According to r2SCAN, BaSrAuGeSi2 (No. 69) has a mean Bader basin volume (Ba) of 26.5 Å³, a mean Bader basin volume (Sr) of 20.6 Å³, a mean Bader basin volume (Au) of 30.8 Å³, a mean Bader basin volume (Ge) of 27.3 Å³ and a mean Bader basin volume (Si) of 23.9 Å³. According to r2SCAN, Ag3Zn3Ga (No. 2) has a mean Bader basin volume (Ag) of 18.2 Å³, a mean Bader basin volume (Zn) of 14.2 Å³ and a mean Bader basin volume (Ga) of 16.6 Å³. At the r2SCAN level, Ba2Mg5Zn4 (No. 12) shows a mean Bader basin volume (Ba) of 32.5 Å³, a mean Bader basin volume (Mg) of 15.1 Å³ and a mean Bader basin volume (Zn) of 39.2 Å³. At the r2SCAN level, TaNbMn4 (No. 164) shows a mean Bader basin volume (Ta) of 16.7 Å³, a mean Bader basin volume (Nb) of 16.1 Å³ and a mean Bader basin volume (Mn) of 13.5 Å³. According to r2SCAN, WFeP8 (P-31c) has a mean Bader basin volume (W) of 14.5 Å³, a mean Bader basin volume (Fe) of 9.8 Å³ and a mean Bader basin volume (P) of 14.9 Å³. According to r2SCAN, Tb2Co2I (No. 194) has a mean Bader basin volume (Tb) of 19.2 Å³, a mean Bader basin volume (Co) of 19.3 Å³ and a mean Bader basin volume (I) of 39.9 Å³. According to r2SCAN, ZrNbAs (No. 59) has a mean Bader basin volume (Zr) of 15.9 Å³, a mean Bader basin volume (Nb) of 16.2 Å³ and a mean Bader basin volume (As) of 23.0 Å³. According to r2SCAN, NiGaSb (No. 216) has a mean Bader basin volume (Ni) of 13.9 Å³, a mean Bader basin volume (Ga) of 15.5 Å³ and a mean Bader basin volume (Sb) of 23.5 Å³. At the r2SCAN+rVV10 level, Tm(OH)2Cl (No. 11) shows a mean Bader basin volume (Tm) of 12.2 Å³, a mean Bader basin volume (O) of 12.6 Å³, a mean Bader basin volume (H) of 2.1 Å³ and a mean Bader basin volume (Cl) of 25.7 Å³. At the r2SCAN level, SrAgF5 (C2/c) shows a mean Bader basin volume (Ag) of 12.5 Å³, a mean Bader basin volume (Sr) of 17.2 Å³ and a mean Bader basin volume (F) of 17.1 Å³. According to r2SCAN, YPt5Sb (No. 123) has a mean Bader basin volume (Y) of 12.1 Å³, a mean Bader basin volume (Pt) of 19.7 Å³ and a mean Bader basin volume (Sb) of 16.2 Å³. At the r2SCAN level, K2LiAlCl6 (No. 225) shows a mean Bader basin volume (K) of 21.5 Å³, a mean Bader basin volume (Li) of 3.7 Å³, a mean Bader basin volume (Al) of 4.2 Å³ and a mean Bader basin volume (Cl) of 30.1 Å³. According to r2SCAN, Mo2CrPd8 (No. 12) has a mean Bader basin volume (Mo) of 13.6 Å³, a mean Bader basin volume (Cr) of 10.9 Å³ and a mean Bader basin volume (Pd) of 15.7 Å³. According to r2SCAN, WRu3 (No. 139) has a mean Bader basin volume (W) of 13.3 Å³ and a mean Bader basin volume (Ru) of 14.4 Å³. At the r2SCAN level, Ti3CoIr2 (No. 123) shows a mean Bader basin volume (Ti) of 9.2 Å³, a mean Bader basin volume (Co) of 16.2 Å³ and a mean Bader basin volume (Ir) of 21.2 Å³. At the r2SCAN level, Sc2Ni3Pd3 (No. 47) shows a mean Bader basin volume (Sc) of 9.6 Å³, a mean Bader basin volume (Ni) of 13.7 Å³ and a mean Bader basin volume (Pd) of 17.6 Å³. According to r2SCAN, Ce3Pt3InSn2 (No. 38) has a mean Bader basin volume (Ce) of 20.6 Å³, a mean Bader basin volume (Pt) of 26.4 Å³, a mean Bader basin volume (In) of 21.1 Å³ and a mean Bader basin volume (Sn) of 22.9 Å³. According to r2SCAN, ScAmSe3 (No. 63) has a mean Bader basin volume (Sc) of 10.7 Å³, a mean Bader basin volume (Am) of 21.0 Å³ and a mean Bader basin volume (Se) of 30.2 Å³. According to r2SCAN, NaSm(SeO3)(SeO4) (No. 14) has a mean Bader basin volume (Na) of 8.9 Å³, a mean Bader basin volume (Sm) of 14.8 Å³, a mean Bader basin volume (Se) of 12.0 Å³ and a mean Bader basin volume (O) of 14.9 Å³. At the r2SCAN level, Au2SbSe (No. 8) shows a mean Bader basin volume (Au) of 23.3 Å³, a mean Bader basin volume (Sb) of 24.8 Å³ and a mean Bader basin volume (Se) of 25.5 Å³. According to r2SCAN+rVV10, Y2PtSb (No. 38) has a mean Bader basin volume (Y) of 16.1 Å³, a mean Bader basin volume (Pt) of 32.8 Å³ and a mean Bader basin volume (Sb) of 33.6 Å³. According to r2SCAN, ScZr2N3 (P-3m1) has a mean Bader basin volume (Sc) of 8.9 Å³, a mean Bader basin volume (Zr) of 11.3 Å³ and a mean Bader basin volume (N) of 13.1 Å³. At the r2SCAN+U level, Ag2Cu3Cl8 (No. 12) shows a mean Bader basin volume (Ag) of 21.5 Å³, a mean Bader basin volume (Cu) of 11.3 Å³ and a mean Bader basin volume (Cl) of 26.8 Å³. At the r2SCAN+U level, BaVO3 (C2221) shows a mean Bader basin volume (Ba) of 20.9 Å³, a mean Bader basin volume (V) of 7.0 Å³ and a mean Bader basin volume (O) of 12.2 Å³. At the r2SCAN level, CrCm2N4 (No. 62) shows a mean Bader basin volume (Cr) of 7.2 Å³, a mean Bader basin volume (Cm) of 17.2 Å³ and a mean Bader basin volume (N) of 13.1 Å³. According to r2SCAN+U, KLi3Mn4F12 (No. 204) has a mean Bader basin volume (K) of 16.5 Å³, a mean Bader basin volume (Li) of 3.5 Å³, a mean Bader basin volume (Mn) of 9.8 Å³ and a mean Bader basin volume (F) of 14.6 Å³. According to r2SCAN, Ba3In4Al2 (No. 12) has a mean Bader basin volume (Ba) of 31.7 Å³, a mean Bader basin volume (In) of 40.6 Å³ and a mean Bader basin volume (Al) of 27.0 Å³. According to r2SCAN, SrNiIrAl5 (No. 44) has a mean Bader basin volume (Sr) of 18.9 Å³, a mean Bader basin volume (Ni) of 30.5 Å³, a mean Bader basin volume (Ir) of 40.1 Å³ and a mean Bader basin volume (Al) of 11.2 Å³. At the r2SCAN level, NiPt12Cu3 (No. 123) shows a mean Bader basin volume (Ni) of 9.8 Å³, a mean Bader basin volume (Pt) of 15.9 Å³ and a mean Bader basin volume (Cu) of 9.9 Å³. At the r2SCAN level, Zr6TiPd (No. 139) shows a mean Bader basin volume (Zr) of 21.3 Å³, a mean Bader basin volume (Ti) of 16.5 Å³ and a mean Bader basin volume (Pd) of 26.7 Å³. At the r2SCAN level, W4Cr3 (No. 139) shows a mean Bader basin volume (W) of 16.4 Å³ and a mean Bader basin volume (Cr) of 11.6 Å³. According to r2SCAN, Ni4CuZn (No. 65) has a mean Bader basin volume (Ni) of 11.0 Å³, a mean Bader basin volume (Cu) of 11.2 Å³ and a mean Bader basin volume (Zn) of 10.8 Å³.